Simulation summary

When Rh substituted for one Si atom 0.3 Å below the Si-terminated C49-TiSi2(021) surface (axes a < c < b) is calculated with rev-vdW-DF2 (remark: the real surface would probably be partly covered by its own adatoms), the Rh height above the topmost atoms of the clean surface is -0.50 Å, the deviation of the rhodium atom from the regular lattice position is 0.59 Å, the Rh–Si NN distance is 2.49 Å, the Rh–Ti NN distance is 2.55 Å, the net Bader charge of Rh is -0.87 e and the max. host atom displacement is 0.29 Å.

We ran rev-vdW-DF2 on Rh in place of one Si atom in the top plane of the Si/Ti-terminated Ti5Si3(0001) surface and found that its Rh height above the topmost atoms of the clean surface is -0.02 Å, its deviation of the rhodium atom from the regular lattice position is 0.07 Å, its Rh–Ti NN distance is 2.47 Å, its net Bader charge of Rh is -1.39 e and its max. host atom displacement is 0.33 Å.